Task: estimate the PBEsol+DMFT result for Ta₂Mo₂S₅Se₃ (space group P3m1, #156).
Answer: largest lasting magnetic moment of any d shell in the paramagnetic regime 0.000 μ_B and largest instantaneous d-shell moment m_inst 1.750 μ_B

Q: What does PBEsol+DMFT give for H substituting for O (site 3 of 4) in Pb2MoO5 (space group C2/m) (1 in 20)?
A: The largest lasting magnetic moment of any d shell in the paramagnetic regime is 0.848 μ_B and the largest instantaneous d-shell moment m_inst is 1.698 μ_B.

Q: What does PBEsol+DMFT give for Si at the Ga position (SiGa) in PdGaO₂ (space group P6₃/mmc, #194) (25% Si)?
A: The largest lasting magnetic moment of any d shell in the paramagnetic regime is 0.337 μ_B and the largest instantaneous d-shell moment m_inst is 0.877 μ_B.

Task: estimate the PBEsol+DMFT result for Cr₂FeAl (space group F-43m, #216).
Answer: largest lasting magnetic moment of any d shell in the paramagnetic regime 0.656 μ_B and largest instantaneous d-shell moment m_inst 2.085 μ_B

Q: What does PBEsol+DMFT give for the neutral K self-interstitial (Kᵢ) in KMnSbCl₆ (space group P312, #149) (27-atom cell)?
A: The largest lasting magnetic moment of any d shell in the paramagnetic regime is 4.867 μ_B and the largest instantaneous d-shell moment m_inst is 4.880 μ_B.

Q: What does PBEsol+DMFT give for TiW2CrN2 (space group P4mm)?
A: The largest lasting magnetic moment of any d shell in the paramagnetic regime is 0.059 μ_B, the largest instantaneous d-shell moment m_inst is 1.794 μ_B and the quasiparticle mass enhancement is 1.081.

Task: estimate the PBEsol+DMFT result for a neutral Al vacancy (VAl) (site 1 of 3) in Mn₄FeAl₅ (space group P4/mmm, #123) (40-atom cell).
Answer: largest lasting magnetic moment of any d shell in the paramagnetic regime 2.533 μ_B and largest instantaneous d-shell moment m_inst 2.946 μ_B

Q: What does PBEsol+DMFT give for orthorhombic perovskite LaMnO₃?
A: The largest lasting magnetic moment of any d shell in the paramagnetic regime is 3.863 μ_B and the largest instantaneous d-shell moment m_inst is 3.996 μ_B.

Q: What does PBEsol+DMFT give for Fe(11-20) surface (space group P6/mmm, #191) (3.8 Å film)?
A: The largest lasting magnetic moment of any d shell in the paramagnetic regime is 2.160 μ_B and the largest instantaneous d-shell moment m_inst is 2.572 μ_B.

Task: estimate the PBEsol+DMFT result for Ru2CoCu4Al (space group R3m).
Answer: largest lasting magnetic moment of any d shell in the paramagnetic regime 1.460 μ_B and largest instantaneous d-shell moment m_inst 1.825 μ_B

Task: estimate the PBEsol+DMFT result for the neutral P self-interstitial (Pᵢ) in CrPO₄F (space group C2/c, #15) (28-atom cell).
Answer: largest lasting magnetic moment of any d shell in the paramagnetic regime 3.931 μ_B and largest instantaneous d-shell moment m_inst 3.977 μ_B

Task: estimate the PBEsol+DMFT result for PdFeOTe(101) surface (space group P4/nmm, #129) (3.5 Å film) (remark: doubtful: the cells may differ in a second way, such as a distortion that only some of them made, so their differences needn't come from the stated change).
Answer: largest lasting magnetic moment of any d shell in the paramagnetic regime 3.402 μ_B and largest instantaneous d-shell moment m_inst 3.498 μ_B

Task: estimate the PBEsol+DMFT result for neutral antisite Cu on the Fe sublattice (CuFe) in Hf₃Fe₂Cu (space group P4/mmm, #123) (24-atom cell).
Answer: largest lasting magnetic moment of any d shell in the paramagnetic regime 0.354 μ_B and largest instantaneous d-shell moment m_inst 1.701 μ_B

Q: What does PBEsol+DMFT give for Hf₂NbVN₄(010) surface (space group Cm, #8) (4.7 Å film)?
A: The largest lasting magnetic moment of any d shell in the paramagnetic regime is 0.463 μ_B, the largest instantaneous d-shell moment m_inst is 1.776 μ_B and the quasiparticle mass enhancement is 1.238.

Task: estimate the PBEsol+DMFT result for Mn₂Ga₂Se₅ (space group P-3m1, #164) (remark: not the ground state).
Answer: largest lasting magnetic moment of any d shell in the paramagnetic regime 4.476 μ_B and largest instantaneous d-shell moment m_inst 4.521 μ_B

Task: estimate the PBEsol+DMFT result for Cu at the Ru position (CuRu) (site 4 of 10) in MoRu₅Co (space group P3m1, #156) (10% Cu).
Answer: largest lasting magnetic moment of any d shell in the paramagnetic regime 0.510 μ_B and largest instantaneous d-shell moment m_inst 1.762 μ_B